| Crystal | Symmetry | Method | Remark | Result |
|---|---|---|---|---|
| monoclinic Mn₂MoO₆ | P2/c | r2SCAN+U | - | largest site-resolved magnetic moment 4.12 μ_B; net magnetization 0.00 T; energetic preference for ferromagnetism over the lowest-lying alternative ordering -2 meV per magnetic atom |
| trigonal Ni₁₁Ir | P-3m1 | r²SCAN | the magnetic order is undecided | largest site-resolved magnetic moment 0.87 μ_B; net magnetization 0.78 T; modulus of the electron spin polarization P(EF) 69 %; energetic preference for ferromagnetism over the lowest-lying alternative ordering 4 meV per magnetic atom |
| monoclinic ZrV₂O₅ | C2/c | r2SCAN+U | - | largest site-resolved magnetic moment 1.46 μ_B; net magnetization 0.00 T; energetic preference for ferromagnetism over the lowest-lying alternative ordering -22 meV per magnetic atom |
| CuMgFeO3 | Pbca | r2SCAN+U | - | largest site-resolved magnetic moment 3.84 μ_B; net magnetization 0.00 T; energetic preference for ferromagnetism over the lowest-lying alternative ordering -64 meV per magnetic atom |
| tetragonal TiV₂Ge | P4₂/mmc | r²SCAN | - | largest site-resolved magnetic moment 1.41 μ_B; net magnetization 0.00 T; modulus of the electron spin polarization P(EF) 0.00 %; energetic preference for ferromagnetism over the lowest-lying alternative ordering -35 meV per magnetic atom |
| triclinic CrIr₂MoO₁₀ | P1 | r²SCAN | - | largest site-resolved magnetic moment 1.57 μ_B; net magnetization 0.00 T; modulus of the electron spin polarization P(EF) 0.00 %; energetic preference for ferromagnetism over the lowest-lying alternative ordering -6 meV per magnetic atom |
| triclinic NiBF₆ | P-1 | r2SCAN+U | the magnetic order is undecided | largest site-resolved magnetic moment 1.72 μ_B; net magnetization 0.13 T; energetic preference for ferromagnetism over the lowest-lying alternative ordering 0.0 meV per magnetic atom |
| tetragonal La₂FeTe₄ | I4/mmm | r2SCAN+rVV10 | - | largest site-resolved magnetic moment 3.07 μ_B; modulus of the electron spin polarization P(EF) 11 % |
| rhombohedral CoPdCu₃Zn₃ | R3m | r²SCAN | - | largest site-resolved magnetic moment 1.70 μ_B; net magnetization 0.00 T; modulus of the electron spin polarization P(EF) 0.00 %; energetic preference for ferromagnetism over the lowest-lying alternative ordering -21 meV per magnetic atom |
| triclinic Zn₆Fe₁₀S₂₁ | P1 | r²SCAN | - | largest site-resolved magnetic moment 3.43 μ_B; net magnetization 0.00 T; energetic preference for ferromagnetism over the lowest-lying alternative ordering -565 meV per magnetic atom |
| cubic nickel orthotitanate | Fd-3m | r2SCAN+U | - | largest site-resolved magnetic moment 1.69 μ_B; energetic preference for ferromagnetism over the lowest-lying alternative ordering 1 meV per magnetic atom |
| orthorhombic Mo₆Fe₅BeB₆ | Pmn2₁ | r²SCAN | - | largest site-resolved magnetic moment 2.21 μ_B; net magnetization 0.00 T; modulus of the electron spin polarization P(EF) 0.00 %; energetic preference for ferromagnetism over the lowest-lying alternative ordering -55 meV per magnetic atom |